r2SCAN predicts that nickel substituting for germanium (Ni_Ge) in GeSi3 in P-4m2 (chemically ordered alloy) has a distance from the Ni atom to its nearest neighbour, Si (charge +1) of 2.25 Å and a displacement of the Ni atom from the lattice site (charge +1) of 0.07 Å.